DFT results

r2SCAN, under hydrostatic pressure gives RbBi2F7 (Cmm2) a bulk modulus from hydrostatic compression of 30 GPa.

r2SCAN, under hydrostatic pressure predicts that Ba2EuMoO6 (Fm-3m) has a bulk modulus from hydrostatic compression of 128 GPa.

r2SCAN, under hydrostatic pressure predicts that Ba4NBr4F (I222) has a bulk modulus from hydrostatic compression of 25 GPa.

PBE, under hydrostatic pressure gives KCu3S2 (P-3m1) a bulk modulus from hydrostatic compression of 15 GPa.

r2SCAN+rVV10, under hydrostatic pressure predicts that K2Ti6O12S (C2/m) has a bulk modulus from hydrostatic compression of 39 GPa.

r2SCAN+rVV10, under hydrostatic pressure gives HgTlSi5As3 (P3m1) a bulk modulus from hydrostatic compression of 17 GPa.

r2SCAN+rVV10, under hydrostatic pressure gives KSr2I4Br (I4/mcm) a bulk modulus from hydrostatic compression of 19 GPa.

r2SCAN, under hydrostatic pressure predicts that CsSc2F7 (P4/mmm) has a bulk modulus from hydrostatic compression of 57 GPa.

r2SCAN+rVV10, under hydrostatic pressure predicts that Ra3Ba5Pb4 (Pm) has a bulk modulus from hydrostatic compression of 19 GPa.

r2SCAN+rVV10, under hydrostatic pressure gives Cs2TiS3 (Cmcm) a bulk modulus from hydrostatic compression of 29 GPa.

PBEsol, under hydrostatic pressure gives wurtzite-stannite copper zinc silicon sulfide a bulk modulus from hydrostatic compression of 90 GPa.